| Formula | Case | Method | Remark | Transition level above valence band of 4H-SiC (-1/-2) [eV] | Transition level below conduction band of 4H-SiC (-1/-2) [eV] |
|---|---|---|---|---|---|
| interstitial C near the interface of SiO2 on the polar faces of 4H-SiC | 6.1 Å into the 4H-SiC from interface 2, the C face, (000-1), of 4H-SiC against SiO2, bonded to 1 C + 2 Si at charge +2, bonded to 4 Si at charge -2 | DFT-HSE06 | one site in one model; a lower state of another sort isn't counted; the defect moves or rebonds away from this site; its depth differs with its charge; this method missed its lab check | 2.69 | 0.44 |